First-principles data

| compound | symmetry | case | theory | result |
|---|---|---|---|---|
| ordered Ga$_{0.5}$Al$_{0.5}$N | R3m, rhombohedral | C substitutional on N (next to 1 Al and 3 Ga), 1-in-16 replacement | hybrid DFT (HSE06) | theoretical widest gap near the Fermi level 2.911 eV; theoretical gap between filled and empty levels 0.000 eV |
| GdNaSe$_{2}$ | R$\bar{3}$m, rhombohedral | - | PBEsol+D3(BJ)+U+SOC | largest spin moment on one atom 6.836 μB; largest orbital moment on one atom, in size 0.007 μB |
| YAgSe2 | P-3m1 | (11-20) surface, 16.1 Å film | MACE-MPA-0+D3(BJ) (machine-learned potential) | surface energy 0.93 J/m2 |
| BiCoZr$_{3}$ | P2$_{1}$/m, monoclinic | - | DFT (PBEsol) | elastic Debye temperature 275.6 K |
| AgHfNb | - | (100) thin film, thickness ≈ 8 Å, Cu substituted for the outermost Ag | DFT (PBEsol) | density of states within about 0.2 eV of the Fermi level 0.843 states/eV per atom |
| Ge$_{3}$Y$_{2}$(001) surface | Immm, orthorhombic | 8.3 Å slab | DFT (PBEsol) | surface energy 1.84 J/m2 |
| YZrBi | I4/mmm | (100) surface, 4.3 Å film | mBEEF | density of states within about 0.2 eV of the Fermi level 1.659 states/eV per atom |
| AsSeY(010) surface | Pnma, orthorhombic | 3.9 Å slab | vdW-DF | electron affinity 4.85 eV |